DFT results

Rb2NaAuF6 in I4/m; r2SCAN with spin–orbit coupling; Eg (r2SCAN+SOC) 1.90 eV
Cs6Br5Cl in C2/m; r2SCAN with spin–orbit coupling; Eg (r2SCAN+SOC) 4.89 eV
Ca2LaPaO6 in R3; r2SCAN with spin–orbit coupling; Eg (r2SCAN+SOC) 3.61 eV
CaIn2Te4 in Cccm; r2SCAN with spin–orbit coupling; Eg (r2SCAN+SOC) 1.01 eV
CsMg4Sb3 in P4/mmm; r2SCAN with spin–orbit coupling; Eg (r2SCAN+SOC) 1.09 eV
C28H22Cl2N2 in P-1; r2SCAN with spin–orbit coupling; Eg (r2SCAN+SOC) 1.44 eV
Ba6TeS5 in C2/m; r2SCAN with spin–orbit coupling; Eg (r2SCAN+SOC) 2.18 eV
dicalcium aluminate (Ca2Al2O5) in Fmmm; r2SCAN with spin–orbit coupling; Eg (r2SCAN+SOC) 4.18 eV
Ba3SrNb2O9 in P6_3/mmc; r2SCAN with spin–orbit coupling; Eg (r2SCAN+SOC) 3.93 eV
C4H6N6O3 in C2/c; r2SCAN with spin–orbit coupling; Eg (r2SCAN+SOC) 2.47 eV
C9H21Bi in Pc; r2SCAN with spin–orbit coupling; Eg (r2SCAN+SOC) 3.81 eV
CsSnBO3 in P213; r2SCAN with spin–orbit coupling; Eg (r2SCAN+SOC) 3.74 eV
NaBaAgGeS4 in I-4; r2SCAN with spin–orbit coupling; Eg (r2SCAN+SOC) 2.02 eV
LaTe2 in Immm; r2SCAN with spin–orbit coupling; Eg (r2SCAN+SOC) 0.09 eV
KAgSiAs2 in Cmme; r2SCAN with spin–orbit coupling; Eg (r2SCAN+SOC) 0.62 eV
Ag2HgSI2 in Cmc2_1; r2SCAN with spin–orbit coupling; Eg (r2SCAN+SOC) 1.66 eV
sodium aluminum tungstate (NaAlW2O8) in C2/c; r2SCAN with spin–orbit coupling; Eg (r2SCAN+SOC) 4.97 eV
Ba3Sr(C2O4)4 in P1; r2SCAN with spin–orbit coupling; Eg (r2SCAN+SOC) 3.73 eV
C11H11F3N2O3S in P-1; r2SCAN with spin–orbit coupling; Eg (r2SCAN+SOC) 4.02 eV
K3La3TiS8 in R-3m; r2SCAN with spin–orbit coupling; Eg (r2SCAN+SOC) 1.77 eV
ZnTiF6·6H2O in R-3; r2SCAN with spin–orbit coupling; Eg (r2SCAN+SOC) 3.64 eV
Rb3HBrCl in P21/m; r2SCAN with spin–orbit coupling; Eg (r2SCAN+SOC) 3.79 eV
K5Mo4O14F in C2/c; r2SCAN with spin–orbit coupling; Eg (r2SCAN+SOC) 4.17 eV
C32H22Cl2N2O4Pd in P-1; r2SCAN with spin–orbit coupling; Eg (r2SCAN+SOC) 1.88 eV